{"compound": "amorphous SiO2 with 4.1 OH per nm²", "system": "reaction [C4H12NSi]* + Mo(cht)(CO)3 → [C4H12NSi]Mo(cht)(CO)2* + CO (Mo(cht)(CO)3 = tricarbonyl(cycloheptatriene)molybdenum) at a full inhibitor layer of bis(dimethylamino)dimethylsilane (bound by SiMe2(NMe2)2 + H* → SiC4H12N* + C2H7N; 2.1 per nm²), 1.45 nm² cell, gas at 10 Pa", "method": "transition-state theory on rev-vdW-DF2//r²SCAN+rVV10", "remark": "not checked against measurements; from a constrained structure, not a true saddle; one patch of a glass that a learned potential made; the reference layer relaxed to a lower form; the slab has a lower form; with estimated vibrations", "log10 of the net rate per site in s⁻¹, ignoring competing reactions (150 °C)": -11.6, "log10 of the net rate per site in s⁻¹, ignoring competing reactions (250 °C)": -9.7, "log10 of the net rate per site in s⁻¹, ignoring competing reactions (350 °C)": -8.3}